DFT results

compound  symmetry  case  functional  remark  result
TiN(111) surface with a full O monolayer at bulk-continuation N sites, one in three O present as O-H  -  (dimethylamino)trimethylsilane adsorbed, surface cell area 0.93 nm²  r²SCAN+rVV10  -  shortest N–H distance between the molecule and the surface (N in the molecule, H in the surface) 1.49 angstrom; max. Δd/d_0 of the molecule's Si-N bonds on adsorption 3 %; adsorbate net charge from Bader analysis 0.13 e
Zn at the Σ5 (001) twist grain boundary in fcc Rh  -  one solute atom per 0.72 nm²  DFT-r2SCAN  not checked against measurements  free-surface segregation energy, ΔE_seg^FS, relative to substitutional solute in bulk Rh, for the lowest-energy site on either fracture surface (negative = segregation favored) -0.60 eV
InTi2N MAX phase  -  geometry optimized at the r²SCAN level  r²SCAN + SOC  -  Sharvin conductance per unit area through the (0001) plane 0.464 ×10¹⁵ S/m²; Sharvin conductance per unit area through the (10-10) plane 0.408 ×10¹⁵ S/m²; Sharvin conductance per unit area through the (11-20) plane 0.410 ×10¹⁵ S/m²; Sharvin conductance per unit area through the (10-11) plane 0.415 ×10¹⁵ S/m²
Gd-doped wurtzite Al0.83Sc0.17N with Gd on 2.08% of cation sites  -  cell and ions relaxed to zero stress, single Al39Sc8GdN48 SQS cell  DFT-HSE06  the same calculation in r2SCAN+rVV10 missed its lab check  electromechanical coupling coefficient k_t² 12.3 %
zinc-blende SiGe  F-43m  Ga on Si's site next to a vacancy of Si, an ordered alloy, net spin 0 μB at charge +1 and 1 μB at charge 0  DFT-r2SCAN  the same atoms are lower as another defect; one charge would lose its carrier to a band; such values missed their lab check  PL band width W(0 K) for electron capture by the +1 state 0.04 eV
pristine Mo(110)  -  C atom (bonded to H and 2 C, and to Mo of the surface; C-C 1.43 to 1.46 Å, C-surface Mo 2.25 Å; one of 2 alike) of intact adsorbed benzotriazole, surface coverage 0.89 nm⁻²  r²SCAN ΔSCF on r²SCAN+rVV10 geometries  its lab check passed, but had no case like this  carbon 1s electron binding energy below the Fermi level after calibration against a single experimental peak 284.15 eV
tetragonal Ti2N  P42/mnm  Co(i)  optB86b-vdW on r²SCAN geometries  not checked against measurements  solution energy of Co relative to bulk Co 2.53 eV
reaction Ir(EtCp)(chd)* + O* → Ir(EtCp)* + cyclo[CH(O)CHCH2CH2CHCH]* on Ir(211)  -  chd: 1,3-cyclohexadiene  harmonic transition-state theory on r²SCAN+rVV10//rev-vdW-DF2  the same calculation in rev-vdW-DF2 missed its lab check on barriers; the path may rise further; the barrier may be too low, as DFT didn't follow the whole path; a much lower path may exist; only an estimate, as no saddle converged  log10 of the forward rate constant in s⁻¹ at 200 °C, per site at unit coverages -15.9; log10 of the forward rate constant in s⁻¹ at 300 °C, per site at unit coverages -10.7; log10 of the forward rate constant in s⁻¹ at 400 °C, per site at unit coverages -6.9; log₁₀(k_−1/s⁻¹), reverse step, per site with θ = 1 for each reacting adsorbate, T = 300 °C -9.6